{"compound": "Fr4ZnP2", "space_group": "R-3m, #166", "system": "with the lattice vectors of Fr4CdP2", "method": "PET-MAD-S 1.6 (machine-learned potential)", "polycrystalline shear modulus in the Voigt-Reuss-Hill approximation [GPa]": 4.23, "VRH-averaged elastic modulus E [GPa]": 11.65, "elastic stiffness coefficient c11 [GPa]": 22.41, "elastic stiffness coefficient c12 [GPa]": 12.40, "elastic stiffness coefficient c13 [GPa]": 10.68, "elastic stiffness coefficient c33 [GPa]": 29.49}
{"compound": "VW8", "space_group": "I4/mmm, #139", "system": "[100], [001] shear strain component = +1.8%", "method": "r2SCAN", "N(E) within ~0.2 eV of E_F [states/eV per atom]": 0.370, "strain-induced change in total energy [meV per atom]": 2.146, "stress in shear [GPa]": 2.437}